[mBEEF] LaCr₂Si₂C (P4/mmm): density of states within about 0.4 eV of the Fermi level = 0.511 states/eV per atom, spin polarisation near the Fermi level = -8.16 %, largest spin moment on one atom = 1.481 μB
[WC] CaPtAl₂ intermetallic (R3m), Hf_Ca, 1 in every 8 substituted: density of states within about 0.4 eV of the Fermi level = 0.429 states/eV per atom
[DFT (r2SCAN)] HfZrMnFe intermetallic (F-43m): density of states within about 0.4 eV of the Fermi level = 0.925 states/eV per atom, largest spin moment on one atom = 0.004 μB
[SG4] Ta7W5 (Cmmm), Fe substituting for W (next to 7 Ta and 7 W), 1 in 10: density of states within about 0.4 eV of the Fermi level = 0.781 states/eV per atom
[vdW-DF2] Ta₃Ru₄Al intermetallic (P4/mmm): density of states within about 0.4 eV of the Fermi level = 0.602 states/eV per atom
[DFT (PBEsol)] Y₆RhIn₂ intermetallic (P-62m): density of states within about 0.4 eV of the Fermi level = 1.322 states/eV per atom
[hybrid DFT (HSE06)] lanthanum palladium copper arsenide (La₂PdCu₃As₄) (C222), Au_Cu (4-fold site), 1 in every 9 substituted: density of states within about 0.4 eV of the Fermi level = 0.188 states/eV per atom
[DFT (PBEsol)] LaRh₂B₂N (I4/mmm), neutral B_Rh, 30 atoms/cell: density of states within about 0.4 eV of the Fermi level = 0.253 states/eV per atom
[DFT (PBEsol)] MoPd₆Zn intermetallic (P4/mmm), neutral Zn_Mo, 32 atoms/cell: density of states within about 0.4 eV of the Fermi level = 0.688 states/eV per atom
[hybrid DFT (HSE06)] Y₈As₃PS₄ (R-3m): density of states within about 0.4 eV of the Fermi level = 0.278 states/eV per atom
[WC] TiV2NbO8 (Pm): density of states within about 0.4 eV of the Fermi level = 0.343 states/eV per atom, spin polarisation near the Fermi level = 53.31 %, largest spin moment on one atom = 1.305 μB
[N12] Nb₃W₂Mo₄ intermetallic (P-3m1), Ag_Mo (next to 4 Nb and 4 W), 1 in every 16 substituted: density of states within about 0.4 eV of the Fermi level = 0.600 states/eV per atom
[GFN1-xTB (tight binding)] NbW3S2Se6 (Imm2), neutral Se vacancy (site 3 of 3), 24-atom cell: density of states within about 0.4 eV of the Fermi level = 0.347 states/eV per atom
[DFT (r2SCAN)] Ti2Pt9Ge (P4/mmm), Cu substituting for Pt (site 1 of 4), 1 in 18: density of states within about 0.4 eV of the Fermi level = 0.519 states/eV per atom
[HISS] MnNi₅Zn₆ intermetallic (Immm): density of states within about 0.4 eV of the Fermi level = 0.231 states/eV per atom, spin polarisation near the Fermi level = -9.24 %, largest spin moment on one atom = 4.224 μB
[DFT (PBEsol)] Zr₇TaC₄N₄ (Pm): density of states within about 0.4 eV of the Fermi level = 0.319 states/eV per atom
[DFT (r2SCAN)] TiTaCo₂ intermetallic (P4/mmm), neutral V_Ta, 32 atoms/cell: density of states within about 0.4 eV of the Fermi level = 0.926 states/eV per atom
[rev-vdW-DF2] hafnium zirconium tantalum germanide (HfZrTa₂Ge₂) (I4mm): density of states within about 0.4 eV of the Fermi level = 0.496 states/eV per atom
[rVV10] Hf₂TiS₂Se₄ (P-3m1), substitutional vanadium impurity at the hafnium site, 1 in every 8 substituted: density of states within about 0.4 eV of the Fermi level = 0.366 states/eV per atom, spin polarisation near the Fermi level = 23.42 %, net spin moment of the cell = 1.172 μB, largest spin moment on one atom = 1.291 μB
[hybrid DFT (HSE06)] Sr₃PtIn₃Sn₂ intermetallic (P31m), neutral V_Sn, 27 atoms/cell: density of states within about 0.4 eV of the Fermi level = 0.332 states/eV per atom
[DFT (PBEsol)] NaLa2IrO6 (P21/c), neutral O vacancy (site 3 of 3), 40-atom cell: density of states within about 0.4 eV of the Fermi level = 0.439 states/eV per atom, spin polarisation near the Fermi level = -51.85 %, net spin moment of the cell = 5.997 μB, largest spin moment on one atom = 0.791 μB
[DFT (r2SCAN)] HfAgZn intermetallic (P-62m), neutral V_Ag (next to 2 Ag, 6 Hf and 3 Zn), 27 atoms/cell: density of states within about 0.4 eV of the Fermi level = 0.636 states/eV per atom
[r2SCAN+D3(BJ)-ATM] TiMo2Si2C5 (P3m1), Ga substituting for Si (site 1 of 2), 1 in 8: density of states within about 0.4 eV of the Fermi level = 0.458 states/eV per atom
[DFT (LDA)] MAX-phase Mo₂GaC, Cu_Ga, 1 in every 8 substituted: density of states within about 0.4 eV of the Fermi level = 0.574 states/eV per atom
[DFT (PBEsol)] Ti₃MoRh₂ intermetallic (P-3m1): density of states within about 0.4 eV of the Fermi level = 0.527 states/eV per atom
[DFT (r2SCAN)] strontium gold arsenide (SrAuAs) (P-6m2), neutral Asᵢ, 36 atoms/cell (remark: doubtful): density of states within about 0.4 eV of the Fermi level = 0.152 states/eV per atom
[DFT (r2SCAN)] Rh₂Cd₅ intermetallic (Pbam), neutral Arᵢ, 28 atoms/cell: density of states within about 0.4 eV of the Fermi level = 0.347 states/eV per atom
[vdW-DF3-opt1] W₂Mo₂GeSi₇ (Cm): density of states within about 0.4 eV of the Fermi level = 0.138 states/eV per atom
[optB86b-vdW] Ag₄GeSb₃Te₈ (R-3m), neutral Ge_Te (next to 3 Ag and 3 Sb), 32 atoms/cell: density of states within about 0.4 eV of the Fermi level = 0.388 states/eV per atom
[DFT (LDA)] CuAuAg₇ intermetallic (P312): density of states within about 0.4 eV of the Fermi level = 0.258 states/eV per atom
[r2SCAN+SOC] ordered AlP₀.₅As₀.₅ (R-3m): density of states within about 0.4 eV of the Fermi level = 0.277 states/eV per atom
[DFT (r2SCAN)] V₇Al intermetallic (R-3m), Si_Al, 1 in every 4 substituted: density of states within about 0.4 eV of the Fermi level = 1.241 states/eV per atom